First-principles data

formula, space group, system, method, remark, result
Br6Cs2Ge, Fm-3m, "neutral V_Ge, cell size N_atoms = 36", r²SCAN, -, average outward breathing displacement of the defect's nearest neighbours -0.019 Å; greatest distance moved by any host atom 2.642 Å
molybdenum platinum silicide (MoPt2Si3), Pmc21, "neutral Pt_Si (next to 2 Mo, 4 Pt and 2 Si), cell size N_atoms = 24", WC, -, density of states within about 0.4 eV of the Fermi energy 0.367 states/eV per atom
MgLa7, Fm-3m, "neutral La vacancy (next to 12 La), 32-atom cell", HSE06, -, density of states within about 0.4 eV of the Fermi energy 1.067 states/eV per atom
calcium ruthenium carbide (CaRu2C2), I4/mmm, "(100) surface, film 3.8 angstroms in thickness", HSE06, doubtful, electron work function 4.15 eV
AtCoO6Pb, P312, -, PET-MAD-S 1.6 (machine-learned potential), -, bulk modulus B 86 GPa
NiAgCu3, R3m, "(11-20) surface, 3.9 Å film", PBEsol, -, total magnetic moment per atom 0.11 Bohr magnetons per atom
strontium thallium indium iodide (Sr2TlInI6), R3, -, HSE06, -, lattice parameter a 8.669 Å; lattice constant c 22.43 Å
intermetallic TaNi6In, P4/mmm, "Co_Ni (next to 2 In, 8 Ni and 2 Ta), site fraction 1/24", PBEsol, -, density of states within about 0.4 eV of the Fermi energy 0.635 states/eV per atom
lanthanum copper oxide (La3CuO6), -, "(110)-oriented film, approximately 10 Å thick, indexed in the ordered unit cell, with Se on the outermost O sites", r²SCAN, -, CBM depth below vacuum 5.32 eV
Ge3La2Pd4Si, P-4m2, "neutral V_La, cell size N_atoms = 30", r²SCAN, -, density of states within about 0.4 eV of the Fermi energy 0.491 states/eV per atom
rhodium palladium telluride (RhPd3Te6), R3, "Br_Te (site 2 of 2), site fraction 1/18", MS-PBEl, doubtful: it includes the strain energy of another functional's geometry, substitutional energy 0.42 eV
tantalum titanium vanadium carbide (Ta3TiVC5), I4mm, "(110) surface, film 6.6 angstroms in thickness", r²SCAN, -, electron work function 3.55 eV